Compound & Space group & Case & Functional & Remark & Calculated band gap [eV] & measured \\
\hline
Na2TeCl4Br2 & I4/mmm & - & hybrid DFT (HSE06) & - & 2.91 & - \\
trigonal NbHfS$_{3}$Te & P3m1, No. 156 & +1.5% uniaxial strain along [1-100] & vdW-DF-cx & - & 0.00 & - \\
monoclinic Sn$_{7}$C & Pm, No. 6 & - & optB88-vdW & - & 0.00 & - \\
demicheleite-(Cl) (BiSCl) & Pnma, No. 62 & - & PBE0@PBE & - & 3.19 & band gap 1.89 eV (SbSI type) \\
orthorhombic PbMgRbCs & Ama2, No. 40 & on the lattice of CsKMgPb & DFT-PBEsol & doubtful: the gap is so narrow that the bands may be crossed or inverted & 0.04 & - \\
tetragonal GaCdZnLiSe$_{4}$ & I$\bar{4}$, No. 82 & +1.5% biaxial strain in the (110) plane & GLLB-SC & - & 2.53 & - \\
trigonal NbTaMn & P3m1, No. 156 & on the lattice of TiTaNb & DFT-PBEsol & - & 0.00 & - \\
tetragonal BiScBa$_{2}$N$_{6}$ & P4/mmm, No. 123 & +1.6% uniaxial strain along [110] & hybrid DFT (HSE06) & - & 0.00 & - \\